Computed values

O4TiTl4 in Pnma; r²SCAN+rVV10; volume per atom 23 Å3/atom
AlBa3FO4 in Pnma; r2SCAN meta-GGA; magnetization M 0.0 Bohr magnetons per atom
double perovskite bismuth iron chromium oxide; HSE06 hybrid DFT; maximum local magnetic moment 3.97 Bohr magnetons; μ_0M 0.19 T; energy gain of the FM state over the most stable alternative spin configuration -21 meV per magnetic atom
germanium selenide in Cmcm; rev-vdW-DF2; calculated monolayer E_g,dir − E_g 0.00 eV; depth of the highest occupied state below the vacuum level in an isolated layer 4.52 eV; vacuum potential step across an isolated monolayer 0.00 eV; calculated E_g(monolayer) − E_g(bulk) 0.47 eV; net magnetic moment per unit area of a freestanding monolayer 0 μB per nm²
Cl3Ge in R-3c; r²SCAN+rVV10; heat of formation -0.8 eV per atom
C4PaTh3 in C2/m; DFT (PBEsol); compression modulus 145 GPa
Au3Cu3Ta2Te8 in R3m, (01-12) facet; r2SCAN meta-GGA; surface formation energy 0.4 J/m²
YTh2N in P63/mmc; r2SCAN meta-GGA; crystal density 8.85 g cm⁻³; energy above the convex hull of competing phases 314 meV atom⁻¹; crystal binding energy relative to isolated atoms 5.86 eV per atom; density of states at the Fermi level 0.69 per eV per atom